Calculated properties

Q: What does r2SCAN on r2SCAN+rVV10 geometries give for a Cl atom (bonded to 3 Rh of the surface; one of 2 alike) of reacted InCl3 (split into ClIn (on Rh) and 2 × Cl (on Rh)) on bare Rh(111) slab (adsorbed at a surface density of 1.01 × 10¹⁴ per cm²) (remark: other products may be lower)?
A: The Bader charge of Cl (ground state) is -0.39 e, the Bader charge of Cl (with the core hole, counting its charge) is -0.01 e and the adsorbate's gain of Bader electrons with the core hole (which overstates the charge transfer) is 0.66.

Task: estimate the r2SCAN on r2SCAN+rVV10 geometries result for a Cl atom (bonded to 3 Ru of the surface; one of 2 alike) of reacted Cl2 (split into 2 × Cl (on Ru)) on (0001) face of ruthenium with 25% of its hcp hollows filled by oxygen in a 2×2 superstructure (adsorbed at a surface density of 0.99 × 10¹⁴ per cm²) (remark: other products may be lower).
Answer: Bader charge of Cl (ground state) -0.41 e, Bader charge of Cl (with the core hole, counting its charge) 0.00 e, adsorbate's gain of Bader electrons with the core hole (which overstates the charge transfer) 0.60 and range of the initial-state Cl 2p3/2 shifts over the like atoms (highest less lowest) 0.17 eV

Q: What does r2SCAN on r2SCAN+rVV10 geometries give for a Cl atom (in Cl3Ge; bonded to Ge) of reacted GeCl4 (split into Cl3Ge (on Al and Ni) and Cl (on Al and Ni)) on clean (110) surface of NiAl (adsorbed at a surface density of 1.08 × 10¹⁴ per cm²) (remark: other products may be lower)?
A: The Bader charge of Cl (ground state) is -0.52 e, the Bader charge of Cl (with the core hole, counting its charge) is 0.05 e and the adsorbate's gain of Bader electrons with the core hole (which overstates the charge transfer) is 0.69.

Task: estimate the r2SCAN on r2SCAN+rVV10 geometries result for a Cl atom (bonded to Zr, and to Ti of the surface; Cl-Zr 2.77 Å, Cl-surface Ti 2.64 Å; one of 2 alike) of intact adsorbed ZrCl4 on clean (001)-oriented C54 TiSi2 surface (adsorbed at a surface density of 0.64 × 10¹⁴ per cm²) (remark: the thin slab distorts; the surface is metastable, as it has a lower form; partly dissociated, with a bond stretched by over 18%).
Answer: Bader charge of Cl (ground state) -0.71 e, Bader charge of Cl (with the core hole, counting its charge) -0.06 e and adsorbate's gain of Bader electrons with the core hole (which overstates the charge transfer) 0.52

Task: estimate the r2SCAN on r2SCAN+rVV10 geometries result for a Cl atom (bonded to Al and 2 Ru of the surface) of reacted AlMeCl2 (split into CH3AlCl (on Ru) and Cl (on Al and Ru)) on clean (110) surface of RuAl (adsorbed at a surface density of 1.00 × 10¹⁴ per cm²) (remark: other products may be lower).
Answer: Bader charge of Cl (ground state) -0.65 e, Bader charge of Cl (with the core hole, counting its charge) -0.12 e and adsorbate's gain of Bader electrons with the core hole (which overstates the charge transfer) 0.53

Task: estimate the r2SCAN on r2SCAN+rVV10 geometries result for a Cl atom (bonded to Ir of the surface; one of 3 alike) of reacted GeCl4 (split into ClGe (on Ir) and 3 × Cl (on Ir)) on O-covered Ir(111) (0.25 ML, fcc sites, 2×2) (adsorbed at a surface density of 0.98 × 10¹⁴ per cm²) (remark: other products may be lower).
Answer: Bader charge of Cl (ground state) -0.40 e, Bader charge of Cl (with the core hole, counting its charge) 0.06 e and adsorbate's gain of Bader electrons with the core hole (which overstates the charge transfer) 0.67

Q: What does r2SCAN on r2SCAN+rVV10 geometries give for a Cl atom (bonded to Si, and to Zn of the surface) of intact adsorbed SiH2Cl2 on InGaZnO4 (amorphous, bare surface) (adsorbed at a surface density of 0.86 × 10¹⁴ per cm²) (remark: one small patch, and a learned potential made the glass; at best metastable, as a reacted form is lower)?
A: The Bader charge of Cl (ground state) is -0.72 e, the Bader charge of Cl (with the core hole, counting its charge) is -0.01 e and the adsorbate's gain of Bader electrons with the core hole (which overstates the charge transfer) is 0.17.

Q: What does r2SCAN on r2SCAN+rVV10 geometries give for a Cl atom (bonded to 3 Mo of the surface) of reacted HfCl4 (split into Cl3Hf (on Mo and O) and Cl (on Mo)) on Mo(110), with half a layer of O in threefold hollows (2×1) (coverage 0.89 per nm²) (remark: other products may be lower)?
A: The Bader charge of Cl (ground state) is -0.57 e, the Bader charge of Cl (with the core hole, counting its charge) is -0.04 e and the adsorbate's gain of Bader electrons with the core hole (which overstates the charge transfer) is 0.53.

Q: What does r2SCAN on r2SCAN+rVV10 geometries give for a Cl atom (in Cl3Hf; bonded to Hf, and to Al of the surface; Cl-Hf 2.67 Å, Cl-surface Al 2.30 Å) of the adsorbed product of the step HfCl4 → HfCl3* + Cl* on bare alpha-Al2O3 (0001) (adsorbed at a surface density of 0.73 × 10¹⁴ per cm²) (remark: the product may have lower forms)?
A: The Bader charge of Cl (ground state) is -0.75 e, the Bader charge of Cl (with the core hole, counting its charge) is 0.01 e and the adsorbate's gain of Bader electrons with the core hole (which overstates the charge transfer) is 0.21.

Q: What does r2SCAN on r2SCAN+rVV10 geometries give for a Cl atom (in Cl2MoO2; bonded to Mo) of reacted MoO2Cl2 (split into ClMoO2 (on Ga and N) and Cl (on Ga)) on clean (10-10) surface of GaN (adsorbed at a surface density of 1.01 × 10¹⁴ per cm²) (remark: other products may be lower; less sure, as electrons probably drifted into a level that the hole pulls down)?
A: The Bader charge of Cl (with the core hole, counting its charge) is 0.12 e and the adsorbate's gain of Bader electrons with the core hole (which overstates the charge transfer) is 0.35.

Q: What does r2SCAN on r2SCAN+rVV10 geometries give for a Cl atom (in ClMoO2; bonded to Mo) of the adsorbed product of the step N-H* + MoO2Cl2 → N-MoO2Cl* + HCl on Si(100)-(2×1) with one NH2 and one H coadsorbed on each dimer in a non-alternating arrangement along the row (adsorbed at a surface density of 0.85 × 10¹⁴ per cm²) (remark: the product may have lower forms; less sure, as electrons probably drifted into a level that the hole pulls down)?
A: The Bader charge of Cl (with the core hole, counting its charge) is 0.10 e and the adsorbate's gain of Bader electrons with the core hole (which overstates the charge transfer) is 0.35.

Q: What does r2SCAN on r2SCAN+rVV10 geometries give for a Cl atom (bonded to Hf, and to Al of the surface; one of 4 alike) of intact adsorbed HfCl4 on clean (10-10) surface of AlN (adsorbed at a surface density of 1.08 × 10¹⁴ per cm²)?
A: The Bader charge of Cl (ground state) is -0.77 e, the Bader charge of Cl (with the core hole, counting its charge) is -0.02 e, the adsorbate's gain of Bader electrons with the core hole (which overstates the charge transfer) is 0.22 and the range of the initial-state Cl 2p3/2 shifts over the like atoms (highest less lowest) is 0.14 eV.